Calculated properties

[vdW-DF-cx] V4NiPd (space group P2/m): electronic DOS in a window of about ±0.4 eV centered on the Fermi energy = 1.052 states/eV per atom
[PBEsol] YAuSTe (space group R-3m) (remark: doubtful): average ε∞ = 12.76, direction-averaged n(0) = 3.572
[rVV10] Cu2SnCl6 (space group R3), (0001) biaxial strain, ε = -1.5%: lowest Γ-point phonon frequency excluding acoustic modes (imaginary reported as negative) = 62.14 1/cm
[DD-r2SCANH] YInGa2N4 (space group I-4): theoretical band-gap energy = 2.71 eV
[LDA] Sr2Ta2O7 (space group C2/m): electron effective mass = 1.91 m0
[TPSS] Ta2NbRu (space group Fm-3m): E_f = -0.26 eV per atom
[r2SCAN] RhCu (space group Pm-3m): magnetic moment = 0.58 μ_B/atom
[optB88-vdW] IrPdCuGa (space group F-43m): cell volume per atom = 14.0 Å3/atom
[r2SCAN] HgCu4 (space group I4/m), -1% strain applied along the [110] axis: theoretical band-gap energy = 0.00 eV
[HISS] NiLi7 (space group Fm-3m), at the lattice parameters of NiAg7: electronic DOS in a window of about ±0.2 eV centered on the Fermi energy = 0.417 states/eV per atom, spin polarization near the Fermi level = -21.89 %, maximum site-projected spin moment = 1.164 Bohr magnetons
[SevenNet-0 (machine-learned potential)] Cs2GeCl2Br2 (space group I4/mmm): lowest Γ-point phonon frequency excluding acoustic modes (imaginary reported as negative) = -120.6 1/cm
[r2SCAN] CdGaSbS (space group R3m), (11-20) biaxial strain, ε = -0.8%: E(ε) − E(0) = 1.366 meV/atom, direction-averaged in-plane stress σip (positive for tension) = -0.891 GPa